| crystal | symmetry | case | functional | remark | result | experiment |
|---|---|---|---|---|---|---|
| D019 SnTi3 | - | - | MACE-MPA-0 (machine-learned potential) | - | mean atomic volume 17.9 Å³/atom | - |
| Al2InNAs2 | Imm2 | (100) in-plane biaxial strain of -2.25%, no out-of-plane cell relaxation | DFT-HSE06 | without LO-TO splitting | highest Γ-point phonon frequency 766 cm^-1 | - |
| Hf2Ta2CN3 | Cmmm | - | r2SCAN+SOC | - | DOS within ~0.2 eV of EF 0.289 states/eV per atom | - |
| Sn2GeS5Se | P3m1 | - | DFT-HSE06 | - | calculated smallest direct gap 1.366 eV | - |
| Ni2LiP2 | I4/mmm | (001)-plane biaxial strain: +4.5% | SG4 | - | lowest optical-branch frequency at the BZ center (negative for an imaginary mode) 123.2 cm^-1 | - |
| PbCaSe2 | R-3m | - | GLLB-SC | - | electron effective mass 0.26 m_0 | - |
| GaInAg2Se2Te2 | C2 | (001)-plane biaxial strain: +3% | DFT-PBEsol | without LO-TO splitting | highest Γ-point phonon frequency 200 cm^-1 | - |
| Cd2Pt | Fm-3m | - | SCAN | - | DOS within ~0.2 eV of EF 0.289 states/eV per atom; ⟨vF⟩ 10.92 10⁵ m/s | - |
| ZnCu2SiSe2Te2 | Fmm2 | - | HISS | - | mean atomic volume 23.9 Å³/atom | - |
| L12 Al3Ti | Pm-3m | - | DFT-PBEsol | - | mean atomic volume 15.4 Å³/atom | - |
| Ge5Si3 | Cm | +1% biaxial strain in the (010) plane | B3LYP+SOC | - | mean atomic volume 23.0 Å³/atom | - |
| Ga2AgLiS4 | I-42m | (001)-plane biaxial strain: +2.4% | WC | - | lowest optical-branch frequency at the BZ center (negative for an imaginary mode) 60.23 cm^-1 | - |
| Sn2HfTe6 | P-3m1 | (0001) in-plane biaxial strain of +2%, no out-of-plane cell relaxation | HSE06+D3(BJ) | - | calculated bandgap 0.00 eV | - |
| La4Sr3O9 | R32 | - | r2SCAN0 | - | calculated smallest direct gap 5.526 eV | - |
| AlAuZr | P6_3/mmc | -1.5% axial strain in the [11-20] direction | BEEF-vdW | - | DOS within ~0.2 eV of EF 0.920 states/eV per atom; energy difference ΔE with respect to the unstrained lattice 2.261 meV/atom; uniaxial stress σ (positive in tension) -2.001 GPa | - |
| Sc2S3 | R-3 | - | DFT (LDA) | - | calculated smallest direct gap 1.586 eV | Sc2S3 (Fddd): band gap = 2.8 eV |
| In2NaBr3 | Immm | - | BLYP | - | mean high-frequency relative permittivity 4.254; directionally averaged long-wavelength refractive index 2.062 | - |
| ZnGaIrCa | R3m | - | DFT-PBEsol | - | formation enthalpy -0.36 eV per atom | - |
| NbTiLa2Ge2 | P-4m2 | - | r2SCAN+D3(BJ) | - | DOS within ~0.2 eV of EF 0.860 states/eV per atom | - |
| CuSnAsTe | R3m | - | DFT (LDA) | without LO-TO splitting | highest Γ-point phonon frequency 237 cm^-1 | - |
| ZnNi2Pt | I-4m2 | - | rMS-RPBEl | - | net magnetic moment μ 0.37 μB per atom | - |
| CaC2-III | C2/m | - | AFQMC | - | atomization energy per atom 5.781 eV per atom | - |
| HfTi2MoN4 | P3m1 | - | DFT-r2SCAN | doubtful | resistivity ρ at 300 K 105.7 μΩ cm | - |
| Sc3C2 | R-3m | - | DFT-PBEsol | - | formation enthalpy -0.49 eV per atom | - |
| SnGaLa2 | Amm2 | - | SevenNet-l3i5 (machine-learned potential) | - | GH 15.19 GPa; Hill Young's modulus EH 41.09 GPa; Poisson's ratio (Hill) 0.353; aggregate compressional wave velocity VP 3.241 km/s; vt (polycrystal) 1.547 km/s; θD^el 165.8 K | - |
| MoScN3 | Ama2 | - | SCAN+rVV10 | - | mean atomic volume 13.0 Å³/atom | - |
| Bi4PbSnZnBe | I-4 | - | DFT-r2SCAN | - | formation enthalpy 0.13 eV per atom | - |
| Sc2O2Se | P-3m1 | - | PET-MAD-S 1.6 (machine-learned potential) | - | mean atomic volume 14.3 Å³/atom | - |
| Zn2Hg2CdO5 | R3m | - | HISS+SOC | - | mean atomic volume 14.5 Å³/atom | - |
| NiRuBaAs2 | I-4m2 | - | DFT-r2SCAN | - | density ρ 7.213 g cm⁻³; ⟨dNN⟩ 2.597 Å; lattice parameter a 3.956 Å; unit cell dimension c 13.15 Å; average Ru-site bond length (4 nearest neighbors) 2.396 Å | - |
| Ga2Cr5Zr | P-4m2 | - | DFT-HSE06 | without LO-TO splitting | highest Γ-point phonon frequency 365 cm^-1 | - |
| SrBa3I4Br4 | Pm | - | PET-OMat-S (machine-learned potential) | - | compression modulus 25 GPa | - |